{"compound": "Hf₂Zr₃S₁₀", "space_group": "C2/m, No. 12", "method": "PBE+D3(BJ)", "average volume per atom [Å³ per atom]": 21.8}
{"compound": "WMoC2", "space_group": "P-6m2", "system": "(11-20) surface, 5.8 Å film", "method": "r²SCAN", "density of states within about 0.2 eV of the Fermi energy [states/eV per atom]": 0.541}
{"compound": "InGa₂N₃", "space_group": "P3m1, No. 156", "system": "Cd_In defect (site 2 of 2), 1-in-6 replacement", "method": "GGA-PBEsol", "cell length a [Å]": 3.278, "lattice parameter c [Å]": 16.33, "⟨d⟩ from the doped site to its 4 NNs [Å]": 2.179, "volume change per atom [%]": -0.239}
{"compound": "TiTaNbC₃", "space_group": "P3m1, No. 156", "method": "GGA-PBEsol", "K0 [GPa]": 309}